{"compound": "densified amorphous SiO2", "system": "reaction Si-O + H2 → Si-H + H-O of one molecule with one Si-O bond, at one 1.63 Å bond picked as typical, with the attacked Si bonded to 4 O, and the leaving O to 2 Si at an angle of 131° to the bond", "method": "transition-state theory on r2SCAN+rVV10", "remark": "not checked against measurements; the glass is a bond-switching model; a higher saddle may lie on the way; no tunnelling or back reaction", "log10(A/s⁻¹) at 25 °C (ZPE term included in A)": 12.0, "log10 of the rate constant in s⁻¹ from the pre-reaction complex at 400 °C": -8.1, "base-10 logarithm of the per-bond reaction rate in s⁻¹ under equilibrium with the gas phase (p = 1 bar, T = 400 °C)": -13.9, "log10(A/s⁻¹) at 400 °C (ZPE term included in A)": 12.0, "log10 of the rate constant in s⁻¹ from the pre-reaction complex at 900 °C": 0.3, "base-10 logarithm of the per-bond reaction rate in s⁻¹ under equilibrium with the gas phase (p = 1 bar, T = 900 °C)": -5.2}